Simulation summary

Task: estimate the PBEsol result for HfSnO4 in I4_1/a, No. 88 (remark: doubtful: the cell and its end members may not have kept one structure).
Answer: energy of mixing from HfO2 and SnO2 in the P42/nmc structure -22.35 meV/atom